KNaTaWO6 [P4bm] was studied in DFT-r2SCAN, where its shear modulus G equals 123 GPa and its modulus of elasticity equals 303 GPa.